CeCaNaBr6 (P-31c, no. 163); r2SCAN+U; average Bader charge of Na: 0.90 e; average Bader charge of Ca: 1.57 e; average Bader charge of Ce: 2.00 e; average Bader charge of Br: -0.74 e
InAgSc2 (P4/mmm, no. 123); DFT-r2SCAN; average Bader charge of Sc: 1.47 e; average Bader charge of Ag: -1.55 e; average Bader charge of In: -1.38 e
PdIrTi2 (P4/mmm, no. 123); DFT-r2SCAN; imaginary dielectric function ε2 (interband only) at 0.5 eV: 50; imaginary dielectric function ε2 (interband only) at 0.75 eV: 38; imaginary dielectric function ε2 (interband only) at 1 eV: 36; imaginary dielectric function ε2 (interband only) at 1.25 eV: 31; imaginary dielectric function ε2 (interband only) at 1.5 eV: 33; imaginary dielectric function ε2 (interband only) at 2 eV: 21
Pt3Sr2 (Cmce, no. 64); DFT-r2SCAN; electronic density of states N(EF) with SO coupling: 0.27 per eV per atom
AgCuSrGe2 (I-4m2, no. 119); DFT-r2SCAN; density of states at the Fermi energy: 0.30 per eV per atom
NpTlNa2Br6 (R3, no. 146); r2SCAN+U; Np spin moment magnitude (with SOC): 3.65 μB; net spin moment μS from a spin-orbit calculation: 3.88 μB per formula unit
Mn2ScBC (Cmcm, no. 63); DFT-r2SCAN; formation energy per atom: -0.41 eV/atom
ZnHf2Sc (I4/mmm, no. 139); DFT-r2SCAN; bare intraband plasma frequency ħω_p: 2.64 eV; smallest principal Drude plasma energy ħω_p: 1.64 eV; lowest bulk plasmon energy: 15.17 eV; αs (opaque sample): 42 %; T_lum (film thickness 10 nm): 27 %; width of the photon-energy range with hyperbolic dispersion: 0.00 eV